the aqueous cleavage of the Ga-As bond of GaCl2(H2O)-AsH2 (a cluster model of GaAs) by acid hydrolysis with H3O⁺, 3 further explicit waters, etchant at 1 mol/L, hydrolysis
functional: ωB97M-V/SMD//B3LYP-D4
remark: this method missed its lab check; in ωB97M-V/SMD it lies below a neighboring minimum, so is no barrier from that side; includes the metal's uptake of water; the metal may hold too few waters
Gibbs energy of the second transition state relative to the separated reactants (Ga-As breaks, 25 °C): 27.6 kJ/mol

HF2⁻-induced B–O cleavage of the anionic cluster [B(OH)F2-OSiH3]⁻ (a borosilicate glass model) in water, 3 additional explicit water molecules, 1 M etchant, dissociative pathway
functional: LC-ωPBE-D3(BJ)/SMD//B3LYP-D4
remark: this method missed its lab check; no saddle was found, so a constrained structure stands in for it; continuum solvation is poor at so high a charge
Gibbs energy of the second transition state relative to the separated reactants (B-F forms, 25 °C): 92.3 kJ/mol

reaction of HF with GeH2(SiH3)–OH (model compound for SiGe) that cleaves the Ge–O linkage in aqueous solution, extra explicit waters: 3, etchant: 1 M, mechanism: associative
functional: PBE0-D3(BJ)/SMD//B3LYP-D4
remark: this method missed its lab check; no saddle was found, so a constrained structure stands in for it
Gibbs energy of the second transition state relative to the separated reactants (Ge-O breaks, 25 °C): 19.5 kJ/mol

HF-induced Si–O scission in the Si(SiH3)3-OH cluster model of silicon under aqueous conditions, extra explicit waters: 3, etchant: 1 M, mechanism: associative
functional: PBE0-D3(BJ)/SMD//B3LYP-D4
remark: this method missed its lab check; in ωB97M-V/SMD it lies below a neighboring minimum, so is no barrier from that side
Gibbs energy of the second transition state relative to the separated reactants (Si-O breaks and 2 H transfers, 25 °C): 63.9 kJ/mol

the aqueous oxidation of the Ge-Si bond of Ge(GeH3)(SiH3)(OH)-SiH3 (a cluster model of SiGe) by peracetic acid, 3 further explicit waters, etchant at 1 mol/L, multistep oxidation
functional: ωB97M-V/C-PCM//B3LYP-D4
remark: this method missed its lab check; in ωB97M-V/SMD it lies below a neighboring minimum, so is no barrier from that side
Gibbs energy of the second transition state relative to the separated reactants (H transfer, 25 °C): 66.4 kJ/mol

splitting of the B–O bond of B(OH)F-OSi(OH)3 (a molecular model of borosilicate glass) on reaction with HF in water, extra explicit waters: 3, etchant: 1 M, mechanism: associative
functional: ωB97M-V/C-PCM//B3LYP-D4
remark: this method missed its lab check; in ωB97M-V/SMD it lies below a neighboring minimum, so is no barrier from that side
Gibbs energy of the second transition state relative to the separated reactants (H transfer, 25 °C): 10.3 kJ/mol

aqueous etch step in which HF cleaves the Si-O bond of Si(OH)2-O in the ring cluster Si(OH)2O(SiH2O)2 used to model strained SiO2, extra explicit waters: 3, etchant: 1 M, mechanism: associative
functional: ωB97M-V/C-PCM//B3LYP-D4
remark: this method missed its lab check; in ωB97M-V/SMD it lies below a neighboring minimum, so is no barrier from that side
Gibbs energy of the second transition state relative to the separated reactants (Si-O breaks and H transfer, 25 °C): 50.0 kJ/mol

the aqueous cleavage of the Si-Si bond of SiH(OH)-Si on an edge of a ten-atom cage cut from silicon and capped with H, as on a (100) face (a cluster model of silicon) by F⁻, 3 further explicit waters, etchant at 1 mol/L, associative path
functional: ωB97M-V/C-PCM//B3LYP-D4
remark: this method missed its lab check; no saddle was found, so a constrained structure stands in for it
Gibbs energy of the second transition state relative to the separated reactants (Si-Si breaks, 25 °C): 25.1 kJ/mol

NH3-mediated Si–N bond cleavage in the Si(NH2)3-N(SiH3)2 cluster model of SiN_x in water, extra explicit waters: 3, etchant: 1 M, mechanism: associative
functional: ωB97M-V/SMD//B3LYP-D4
remark: this method missed its lab check; in ωB97M-V/SMD it lies below a neighboring minimum, so is no barrier from that side
Gibbs energy of the second transition state relative to the separated reactants (Si-N forms, 25 °C): 65.7 kJ/mol

reaction of HCl with Ge(SiH3)(OH)2–SiH3 (model compound for SiGe) that cleaves the Ge–Si linkage in aqueous solution, 3 additional explicit water molecules, 1 M preassociated etchant, direct pathway without adduct formation
functional: PBE0-D3(BJ)/SMD//B3LYP-D4
remark: this method missed its lab check; in ωB97M-V/SMD it lies below a neighboring minimum, so is no barrier from that side
Gibbs energy of the second transition state relative to the separated reactants (2 H transfers, 25 °C): 123.2 kJ/mol

the aqueous cleavage of the Si-N bond of Si(NHSiH3)2(NH2)-NH2 (a cluster model of silicon nitride) by HF with H3O⁺, 3 further explicit waters, etchant at 1 mol/L, its parts already together, associative path
functional: ωB97M-V/SMD//B3LYP-D4
remark: this method missed its lab check; in ωB97M-V/SMD it lies below a neighboring minimum, so is no barrier from that side
Gibbs energy of the second transition state relative to the separated reactants (2 H transfers, 25 °C): -58.5 kJ/mol

aqueous oxidation of the Si-C bond of Si(OH)3-CH3 (a cluster model of a low-k organosilicate) by HO2⁻, 3 more waters included explicitly, 1 mol dm⁻³ etchant, oxidation proceeds stepwise
functional: ωB97M-V/SMD//B3LYP-D4
remark: this method missed its lab check; probably too high, as this functional overestimates saddles with a long O-O bond
Gibbs energy of the second transition state relative to the separated reactants (C-O forms, Si-C breaks, O-O breaks and H transfer, 25 °C): 119.7 kJ/mol

Ge-S bond-breaking step in wet etching of GeS2 (modeled by the GeH2(OH)-SGeH3 cluster) by liquid water, 3 additional explicit water molecules, pure water, associative mechanism
functional: ωB97M-V/C-PCM//B3LYP-D4
remark: this method missed its lab check; no saddle was found, so a constrained structure stands in for it
Gibbs energy of the second transition state relative to the separated reactants (Ge-S breaks, 25 °C): 98.8 kJ/mol

the aqueous cleavage of the Si-Ge bond of SiH2(GeH3)-GeH3 (a cluster model of SiGe) by HF2⁻ with NH4⁺, 3 further explicit waters, etchant at 1 mol/L, its parts already together, associative path
functional: PBE0-D3(BJ)/SMD//B3LYP-D4
remark: this method missed its lab check; no saddle was found, so a constrained structure stands in for it; in ωB97M-V/SMD it lies below a neighboring minimum, so is no barrier from that side
Gibbs energy of the second transition state relative to the separated reactants (Si-Ge breaks, 25 °C): 88.5 kJ/mol

the aqueous cleavage of the Si-N bond of Si(NH2)2-NH in the ring Si(NH2)2NH(SiH2NH)2 (a cluster model of silicon nitride) by H3PO4, 3 further explicit waters, etchant at 1 mol/L, associative path
functional: ωB97M-V/SMD//B3LYP-D4
remark: this method missed its lab check; in ωB97M-V/SMD it lies below a neighboring minimum, so is no barrier from that side
Gibbs energy of the second transition state relative to the separated reactants (H transfer, 25 °C): -16.4 kJ/mol

the aqueous cleavage of the Si-Ge bond of SiH3-GeH3 (a cluster model of SiGe) by water, 3 further explicit waters, in pure water, direct path with no adduct
functional: r2SCAN-D4/SMD//B3LYP-D4
remark: this method missed its lab check; in ωB97M-V/SMD it lies below a neighboring minimum, so is no barrier from that side
Gibbs energy of the second transition state relative to the separated reactants (2 H transfers, 25 °C): 71.5 kJ/mol

aqueous cleavage of the Si-O bond of Si(OSi(OH)3)F2-OSi(OH)3 (a cluster model of SiO2) by HF, extra explicit waters: 3, etchant: 1 M, mechanism: associative
functional: ωB97M-V/SMD//B3LYP-D4
remark: this method missed its lab check; in ωB97M-V/SMD it lies below a neighboring minimum, so is no barrier from that side
Gibbs energy of the second transition state relative to the separated reactants (H transfer, 25 °C): 22.9 kJ/mol

the aqueous cleavage of the Si-N bond of SiF3-NH2 (a cluster model of silicon nitride) by water, 3 further explicit waters, in pure water, associative path
functional: r2SCAN-D4/SMD//B3LYP-D4
remark: this method missed its lab check; in ωB97M-V/SMD it lies below a neighboring minimum, so is no barrier from that side
Gibbs energy of the second transition state relative to the separated reactants (H transfer, 25 °C): 2.7 kJ/mol
Gibbs energy of the third transition state relative to the separated reactants (2 H transfers, 25 °C): -3.6 kJ/mol

Si–N bond cleavage in Si(NH2)3-NHSi(OH)3 (silicon nitride cluster model) via acid hydrolysis with aqueous H3O⁺, extra explicit waters: 3, etchant: 1 M, mechanism: associative
functional: LC-ωPBE-D3(BJ)/SMD//B3LYP-D4
remark: this method missed its lab check; in ωB97M-V/SMD it lies below a neighboring minimum, so is no barrier from that side
Gibbs energy of the second transition state relative to the separated reactants (H transfer, 25 °C): -12.9 kJ/mol

aqueous-phase Ge–O bond cleavage by H2O in the Ge(OH)2F-OSiH3 model cluster for the oxide of SiGe, 3 additional explicit water molecules, pure water, associative mechanism
functional: PBE0-D3(BJ)/SMD//B3LYP-D4
remark: this method missed its lab check; in ωB97M-V/SMD it lies below a neighboring minimum, so is no barrier from that side
Gibbs energy of the second transition state relative to the separated reactants (H transfer, 25 °C): 2.4 kJ/mol
Gibbs energy of the third transition state relative to the separated reactants (H transfer, 25 °C): 13.2 kJ/mol

aqueous-phase scission of the Si-C linkage by F⁻ in the SiF3-CH3 cluster representing a low-κ organosilicate dielectric, 1 further explicit water, etchant at 1 mol/L, associative path
functional: LC-ωPBE-D3(BJ)/SMD//B3LYP-D4
remark: this method missed its lab check; the vibrations don't confirm a saddle; with so few waters the separated reactants lie too high, so the etchant seems too reactive
Gibbs energy of the second transition state relative to the separated reactants (Si-O forms, 25 °C): -1.6 kJ/mol

HF2⁻-mediated Si–Ge bond scission in the SiGe model cluster SiH2(GeH3)-GeH3 in water, extra explicit waters: 3, etchant: 1 M, mechanism: associative
functional: PBE0-D3(BJ)/SMD//B3LYP-D4
remark: this method missed its lab check; no saddle was found, so a constrained structure stands in for it
Gibbs energy of the second transition state relative to the separated reactants (Si-Ge breaks, 25 °C): 87.0 kJ/mol

the aqueous cleavage of the Si-N bond of Si(OSiH3)2(OH)-NHSiH3 (a cluster model of silicon oxynitride) by HF, 3 further explicit waters, etchant at 1 mol/L, associative path
functional: ωB97M-V/C-PCM//B3LYP-D4
remark: this method missed its lab check; in ωB97M-V/SMD it lies below a neighboring minimum, so is no barrier from that side
Gibbs energy of the second transition state relative to the separated reactants (H transfer, 25 °C): 51.7 kJ/mol

H3PO4-mediated Si–O bond hydrolysis in Si(OSiH3)(OH)2–OSiH3 (SiO2 cluster model) in water, extra explicit waters: 3, etchant: 1 M, mechanism: associative
functional: PBE0-D3(BJ)/SMD//B3LYP-D4
remark: this method missed its lab check; in ωB97M-V/SMD it lies below a neighboring minimum, so is no barrier from that side
Gibbs energy of the second transition state relative to the separated reactants (2 H transfers, 25 °C): 74.9 kJ/mol
Gibbs energy of the third transition state relative to the separated reactants (Si-O breaks and H transfer, 25 °C): 80.7 kJ/mol